Simulation summary

With hybrid DFT (HSE06), we obtain for a regular Si-Si bond with added H and OH near the interface of Si4O5N2 on Si(001) (1.0 Å into the Si from interface 1) (remark: one site in one model; a lower structure may be missing; not checked against measurements) a binding energy (positive if bound) relative to a free H atom and a free OH radical (charge 0 before and after) of 5.80 eV, a binding energy (positive if bound) relative to a free H atom and a free OH radical (Fermi level at the VBM of Si) of 5.80 eV, a binding energy (positive if bound) relative to a free H atom and a free OH radical (Fermi level at mid-gap of Si) of 5.80 eV and a binding energy (positive if bound) relative to a free H atom and a free OH radical (Fermi level at the CBM of Si) of 5.80 eV. With DFT (r2SCAN), we obtain for an O vacancy with added H and OH near the interface of SiO2 on the polar faces of 4H-SiC (0.9 Å into the amorphous SiO2 from interface 1, the Si face, (0001), of 4H-SiC against SiO2) (remark: one site in one model; a lower structure may be missing; not checked against measurements) a binding energy (positive if bound) relative to a free H atom and a free OH radical (charge +2 before and after) of 9.07 eV, a binding energy (positive if bound) relative to a free H atom and a free OH radical (charge +1 before and after) of 8.90 eV, a binding energy (positive if bound) relative to a free H atom and a free OH radical (charge 0 before and after) of 6.59 eV, a binding energy (positive if bound) relative to a free H atom and a free OH radical (Fermi level at the VBM of 4H-SiC) of 8.81 eV, a binding energy (positive if bound) relative to a free H atom and a free OH radical (Fermi level at mid-gap of 4H-SiC) of 7.03 eV and a binding energy (positive if bound) relative to a free H atom and a free OH radical (Fermi level at the CBM of 4H-SiC) of 6.59 eV.